Within AM05, orthorhombic Mn2Ga2AlIn (Amm2) (remark: doubtful: it includes the strain energy of another functional's geometry) is found to have an energy of mixing from MnGaAl and MnGaIn in the Amm2 structure of 18.08 meV/atom.